Formula, Case, Theory, Remark, Result
β-Si3N4(0001) functionalized with NH2 at 6.0/nm² and NH at 6.0/nm², "band of the Hf-N stretch of NH2 bonded to Hf (the lower in wavenumber of 2 such; one mode per cell) at the reacting site before the step N-HfCl(NH2)2* + NH3 → N-Hf(NH2)3* + HCl (earlier: HfCl4 binds at N-H and loses Cl as HCl, then NH3 replaces the grafted group's Cl with NH2, releasing HCl (twice)), 1.5 nm² supercell", DFT (PBEsol), -, mean length of the stretching bonds 2.144 Å
a-SiO2 (4.1 OH/nm²), "band of the O-H stretch of OH bonded to Si (2 modes per cell) at the reacting site before the step O-H* + SiMe3(OMe) → O-SiMe2(OMe)* + CH4, 1.5 nm² supercell", DFT (PBEsol), "one small patch, and a learned potential made the glass", mean length of the stretching bonds 0.970 Å
Mo(110) (clean), "band of the C-H stretch of CH bonded to two C and two Mo (4 modes per cell) at the reacting site after the step RuCp2 → Ru(C5H5)* + C5H5*, 1.1 nm² supercell", DFT (PBEsol), the product may have lower forms, mean length of the stretching bonds 1.099 Å
W(110) (clean), "band of the symmetric C-H stretch of CH2 bonded to C and Ru (2 modes per cell) at the reacting site after the step Ru(dmbd)(CO)3 → Ru(dmbd)(CO)2* + CO* (dmbd = 2,3-dimethylbutadiene), 1.1 nm² supercell", r2SCAN+rVV10, the product may have lower forms, mean length of the stretching bonds 1.085 Å; Cartesian force constant between the bond's two atoms (along the bond) 32.3 eV/Å²
a-InGaZnO4 (6.9 OH/nm²), "band of the Si-C stretch of CH3 bonded to Si (mixed with the rock of CH3 bonded to Si; 2 modes per cell) at the reacting site after the step O-H* + O-SiMe2(NMe2)* → (O)2SiMe2* + HNMe2 (earlier: SiMe2(NMe2)2 binds at O-H and loses NMe2 as HNMe2), 1.2 nm² supercell", rev-vdW-DF2, "one small patch, and a learned potential made the glass; the product may have lower forms", mean length of the stretching bonds 1.879 Å
"GaN(0001), with OH on three in four of the top Ga atoms and H2O on the rest", "band of the Ga-O stretch of OH2 bonded to Ga (mixed with the torsion of OH bonded to Ga; 4 modes per cell), 1.0 nm² cell", rev-vdW-DF2, the slab has an unscreened polarization field, mean length of the stretching bonds 1.960 Å
"hydroxylated α-Al2O3(0001), with 15.3 bridging OH per nm²", "band of the Ru-C stretch of CH bonded to two C and Ru (mixed with the skeletal bend at CH bonded to two C and Ru; the higher in wavenumber of 2 such; one mode per cell) at the reacting site after the step Ru(chd)(CO)3 → Ru(chd)(CO)2* + CO (chd = 1,3-cyclohexadiene), 1.4 nm² cell", DFT (PBEsol), the product may have lower forms, mean length of the stretching bonds 2.132 Å
Ru(0001) covered by a quarter monolayer of hcp-hollow O in a (2×2) structure, "band of the C-H stretch of CH3 bonded to N (the highest in wavenumber of 4 such; one mode per cell) at the reacting site after the step Hf(NMe2)4 → Hf(NMe2)3* + NMe2*, 1.0 nm² supercell", DFT (PBEsol), the product may have lower forms, mean length of the stretching bonds 1.103 Å